Ga4Al2O9 (space group P-3c1) was studied in r2SCAN+SOC, where its valence-band spin splitting equals 0.00 meV, its linear spin-splitting coefficient for holes equals 0.00 eV Å, its spin-orbit-induced spin splitting in the conduction band equals 0.00 meV and its k-linear conduction-band spin-splitting coefficient equals 0.00 eV Å.
Within r2SCAN+SOC, Sr6Sb3P (space group P21/c) is found to have a valence-band spin splitting of 0.00 meV, a linear spin-splitting coefficient for holes of 0.00 eV Å, a spin-orbit-induced spin splitting in the conduction band of 0.00 meV and a k-linear conduction-band spin-splitting coefficient of 0.00 eV Å.
Within r2SCAN+SOC, rhodium triammine trichloride (space group P21/m) is found to have a valence-band spin splitting of 0.00 meV, a linear spin-splitting coefficient for holes of 0.00 eV Å, a spin-orbit-induced spin splitting in the conduction band of 0.00 meV and a k-linear conduction-band spin-splitting coefficient of 0.00 eV Å.
NH4La(C2O4)(SO4)·H2O (space group P21/c) was studied in r2SCAN+SOC, where its valence-band spin splitting equals 0.00 meV, its linear spin-splitting coefficient for holes equals 0.00 eV Å, its spin-orbit-induced spin splitting in the conduction band equals 0.00 meV and its k-linear conduction-band spin-splitting coefficient equals 0.00 eV Å.
dreyerite (bismuth vanadium tetraoxide) was studied in r2SCAN+SOC, where its valence-band spin splitting equals 0.00 meV, its linear spin-splitting coefficient for holes equals 0.00 eV Å, its spin-orbit-induced spin splitting in the conduction band equals 0.00 meV and its k-linear conduction-band spin-splitting coefficient equals 0.00 eV Å.
Ca2MgI6 (space group P-31m) was studied in r2SCAN+SOC, where its valence-band spin splitting equals 0.00 meV, its linear spin-splitting coefficient for holes equals 0.00 eV Å, its spin-orbit-induced spin splitting in the conduction band equals 0.00 meV and its k-linear conduction-band spin-splitting coefficient equals 0.00 eV Å.
RbAgBr6 (space group P-1) was studied in r2SCAN+SOC, where its valence-band spin splitting equals 0.00 meV, its linear spin-splitting coefficient for holes equals 0.00 eV Å, its spin-orbit-induced spin splitting in the conduction band equals 0.00 meV and its k-linear conduction-band spin-splitting coefficient equals 0.00 eV Å.
RbCaYCl6 (space group P-31c) was studied in r2SCAN+SOC, where its valence-band spin splitting equals 0.00 meV, its linear spin-splitting coefficient for holes equals 0.00 eV Å, its spin-orbit-induced spin splitting in the conduction band equals 0.00 meV and its k-linear conduction-band spin-splitting coefficient equals 0.00 eV Å.
BaTe2 (space group I4/mcm) was studied in r2SCAN+SOC, where its valence-band spin splitting equals 0.00 meV, its linear spin-splitting coefficient for holes equals 0.00 eV Å, its spin-orbit-induced spin splitting in the conduction band equals 0.00 meV and its k-linear conduction-band spin-splitting coefficient equals 0.00 eV Å.
Within r2SCAN+SOC, Fr3MgH5 (space group I4/mcm) is found to have a valence-band spin splitting of 0.00 meV, a linear spin-splitting coefficient for holes of 0.00 eV Å, a spin-orbit-induced spin splitting in the conduction band of 0.00 meV and a k-linear conduction-band spin-splitting coefficient of 0.00 eV Å.
Ba2AuAs (space group Fm-3m) was studied in r2SCAN+SOC, where its valence-band spin splitting equals 0.00 meV, its linear spin-splitting coefficient for holes equals 0.00 eV Å, its spin-orbit-induced spin splitting in the conduction band equals 0.00 meV and its k-linear conduction-band spin-splitting coefficient equals 0.00 eV Å.
Na(NH3)2NH2 (space group C2221) was studied in r2SCAN+SOC, where its valence-band spin splitting equals 0.00 meV and its spin-orbit-induced spin splitting in the conduction band equals 0.00 meV.
Within r2SCAN+SOC, Rb2SnSb2Se6 (space group P-3) is found to have a valence-band spin splitting of 0.00 meV, a linear spin-splitting coefficient for holes of 0.00 eV Å, a spin-orbit-induced spin splitting in the conduction band of 0.00 meV and a k-linear conduction-band spin-splitting coefficient of 0.00 eV Å.
GeSb4S7 (space group P-3m1) was studied in r2SCAN+SOC, where its valence-band spin splitting equals 0.00 meV, its linear spin-splitting coefficient for holes equals 0.00 eV Å, its spin-orbit-induced spin splitting in the conduction band equals 0.00 meV and its k-linear conduction-band spin-splitting coefficient equals 0.00 eV Å.
Within r2SCAN+SOC, Li2Pd(SO4)2 (space group P-1) is found to have a valence-band spin splitting of 0.00 meV, a linear spin-splitting coefficient for holes of 0.00 eV Å, a spin-orbit-induced spin splitting in the conduction band of 0.00 meV and a k-linear conduction-band spin-splitting coefficient of 0.00 eV Å.
BiAsSe3 (space group P21/m) was studied in r2SCAN+SOC, where its valence-band spin splitting equals 0.00 meV, its linear spin-splitting coefficient for holes equals 0.00 eV Å, its spin-orbit-induced spin splitting in the conduction band equals 0.00 meV and its k-linear conduction-band spin-splitting coefficient equals 0.00 eV Å.
calcium hafnium sulfide (space group Pnma) was studied in r2SCAN+SOC, where its valence-band spin splitting equals 0.00 meV, its linear spin-splitting coefficient for holes equals 0.00 eV Å, its spin-orbit-induced spin splitting in the conduction band equals 0.00 meV and its k-linear conduction-band spin-splitting coefficient equals 0.00 eV Å.
CaAg2S2 (space group P-3m1) was studied in r2SCAN+SOC, where its valence-band spin splitting equals 0.00 meV, its linear spin-splitting coefficient for holes equals 0.00 eV Å, its spin-orbit-induced spin splitting in the conduction band equals 0.00 meV and its k-linear conduction-band spin-splitting coefficient equals 0.00 eV Å.
Within r2SCAN+SOC, HgBeSe2 (space group P-4m2) is found to have a valence-band spin splitting of 0.00 meV, a linear spin-splitting coefficient for holes of 0.08 eV Å, a spin-orbit-induced spin splitting in the conduction band of 0.00 meV and a k-linear conduction-band spin-splitting coefficient of 0.25 eV Å.
Ce(AsO4)F (space group Pnma) was studied in r2SCAN+SOC, where its valence-band spin splitting equals 0.00 meV, its linear spin-splitting coefficient for holes equals 0.00 eV Å, its spin-orbit-induced spin splitting in the conduction band equals 0.00 meV and its k-linear conduction-band spin-splitting coefficient equals 0.00 eV Å.
Within r2SCAN+SOC, Ca2Pt3O8 (space group C2/m) is found to have a valence-band spin splitting of 0.00 meV, a linear spin-splitting coefficient for holes of 0.00 eV Å, a spin-orbit-induced spin splitting in the conduction band of 0.00 meV and a k-linear conduction-band spin-splitting coefficient of 0.00 eV Å.
Within r2SCAN+SOC, Ca5Ga2As6 (space group Pbam) is found to have a valence-band spin splitting of 0.00 meV, a linear spin-splitting coefficient for holes of 0.00 eV Å, a spin-orbit-induced spin splitting in the conduction band of 0.00 meV and a k-linear conduction-band spin-splitting coefficient of 0.00 eV Å.
Within r2SCAN+SOC, Cs3RbK2Bi2 (space group P3m1) is found to have a valence-band spin splitting of 0.00 meV and a spin-orbit-induced spin splitting in the conduction band of 0.00 meV.
Within r2SCAN+SOC, cadmium chlorapatite (Cd5(PO4)3Cl) is found to have a valence-band spin splitting of 0.00 meV, a linear spin-splitting coefficient for holes of 0.00 eV Å, a spin-orbit-induced spin splitting in the conduction band of 0.00 meV and a k-linear conduction-band spin-splitting coefficient of 0.00 eV Å.